According to RPBE, monoclinic VFe5Sn2Ge2 (Cm) (remark: doubtful) has a density of states within about 0.2 eV of the Fermi level of 0.538 states/eV per atom, a spin polarisation near the Fermi level of 14.55 % and a largest spin moment on one atom of 2.295 μB.

At the TPSS level, tetragonal KNi2PBr (I4mm) (pressure: 3 GPa) shows a density of states within about 0.2 eV of the Fermi level of 0.662 states/eV per atom.

According to LDA, AgCu2Sn (F-43m) has a density of states within about 0.2 eV of the Fermi level of 0.205 states/eV per atom and a mean Fermi velocity of 12.72 10⁵ m/s.

According to r2SCAN, tetragonal LuS2 (P4/nmm) has a density of states within about 0.2 eV of the Fermi level of 0.122 states/eV per atom.

At the vdW-DF-C09 level, rhombohedral ordered Zr1.5Ti1.5Hg (R32) (biaxial ε_∥ = +2%, (10-10) plane) shows a density of states within about 0.2 eV of the Fermi level of 0.768 states/eV per atom, an energy relative to the unstrained cell of 10.93 meV/atom and a mean in-plane stress, positive in tension of 4.192 GPa.

At the PBE level, tetragonal ordered Ti3Ga0.5Al0.5C (P4/mmm) (at the lattice parameters of Sc6GaAlC2) shows a density of states within about 0.2 eV of the Fermi level of 0.862 states/eV per atom.

According to PBEsol, orthorhombic BC2As (Pmm2) has a density of states within about 0.2 eV of the Fermi level of 0.019 states/eV per atom.

At the PBE level, Sn3As2 (Pn-3m) (at 1 GPa) (remark: doubtful: the k-mesh, or the interpolation on it, may be too coarse) shows a density of states within about 0.2 eV of the Fermi level of 0.288 states/eV per atom.

At the PBEsol level, trigonal ordered W0.5Mo0.5N (P-3m1) shows a density of states within about 0.2 eV of the Fermi level of 0.434 states/eV per atom and a mean Fermi velocity of 7.435 10⁵ m/s.

According to PBEsol, tetragonal TiTaCo6 (P4/mmm) (uniaxial strain ε = +3.6% along [100]) has a density of states within about 0.2 eV of the Fermi level of 1.082 states/eV per atom.

According to TPSS, rhombohedral ordered W0.5Mo0.5 (R-3m) has a density of states within about 0.2 eV of the Fermi level of 0.754 states/eV per atom and a mean Fermi velocity of 6.792 10⁵ m/s.

At the WC level, tetragonal TaRhIr2 (P4/mmm) (at the lattice parameters of TaRhCo2) shows a density of states within about 0.2 eV of the Fermi level of 0.314 states/eV per atom and a mean Fermi velocity of 7.449 10⁵ m/s.

At the PBEsol level, cubic Pb2HfNbO6 (Fm-3m) shows a density of states within about 0.2 eV of the Fermi level of 0.412 states/eV per atom.

At the r2SCAN level, orthorhombic Hf2ZrRuN4 (Pmmm) (biaxial ε_∥ = +0.8%, (001) plane) shows a density of states within about 0.2 eV of the Fermi level of 0.334 states/eV per atom, an energy relative to the unstrained cell of 2.172 meV/atom and a mean in-plane stress, positive in tension of 4.061 GPa.

According to LDA, Pb2GeSn (P3m1) (at 2 GPa) has a density of states within about 0.2 eV of the Fermi level of 0.354 states/eV per atom.

At the PBE level, tetragonal Cr3NbN4 (P4/mmm) shows a density of states within about 0.2 eV of the Fermi level of 0.563 states/eV per atom and a spin polarisation near the Fermi level of 40.15 %.